1. HfZrCTe [P-3m1], W substituting for Hf, 1 in 8: DFT-HSE06 DOS within ~0.4 eV of EF 0.239 states/eV per atom
2. Ag2ZnSiS4 [Pc], Cl substituting for S (site 2 of 4), 1 in 16: PET-OMat-S (machine-learned potential) energy of substitution 0.14 eV
3. SrCoNiP2 [I-4m2], neutral Ni vacancy, 25-atom cell: PBEsol+DMFT largest long-lived d-shell local moment in the paramagnetic state 0.265 μ_B, maximum instantaneous local moment of a d shell 1.405 μ_B
4. CdZnTe2 [Cm]: PBEsol+D3(BJ) average electron effective mass 0.08 m_0